DFT results

1. monoclinic ThTl2Se3 in C2/m: r²SCAN+rVV10 electron density-of-states effective mass 1.3 m₀, effective density of states at the conduction band edge at 300 K 3.6e+19 per cm³, CB1–CB2 separation 0.18 eV, valence-band hole effective mass 0.65 m₀, density of states effective mass of holes 0.67 m₀, VB effective density of states at 300 K 1.4e+19 per cm³